DFT results

DFT (PBEsol) gives Pt4Co3Mo (I4/mmm) a volume of 13 Å³ per atom.
r2SCAN meta-GGA gives Rh2PtTi4 (R-3m) a density of states within about 0.4 eV of the Fermi level of 1.099 states/eV per atom.
DFT (PBEsol) gives Sn8AuCuNi2 (P4/mmm) (m/n superlattice, m = 2, n = 2) a volume of 22 Å³ per atom.
PET-OMat-S (machine-learned potential) predicts that WRh2Cu (I4/mmm) has a formation energy of -0.1 eV per atom.